DFT results

At the PBEsol level, FePt2Zn intermetallic in P4/mmm shows a mean atomic volume of 13.7 Å^3/atom. At the SevenNet-0 (machine-learned potential) level, SrIrPd intermetallic in Imma shows a lowest optical phonon frequency at Γ (imaginary shown as negative) of 58.86 1/cm.